| crystal | space group | system | method | remark | result |
|---|---|---|---|---|---|
| MgAl2O4 spinel | Fd-3m | Ca on Mg's site | HSE | this charge state isn't settled | nearest-neighbour Ca–O distance, charge state 0 2.09 Å; Δr(Ca) from the lattice site, q = 0 0.01 Å |
| tetragonal perovskite barium titanate | - | Ca-for-Ti substitution (Ca_Ti) | r²SCAN | the perfect host is probably unstable at 0 K | nearest-neighbour Ca–O distance, charge state 0 2.19 Å; Δr(Ca) from the lattice site, q = 0 0.19 Å; nearest-neighbour Ca–O distance, charge state -1 2.18 Å; Δr(Ca) from the lattice site, q = -1 0.09 Å; nearest-neighbour Ca–O distance, charge state -2 2.19 Å; Δr(Ca) from the lattice site, q = -2 0.09 Å |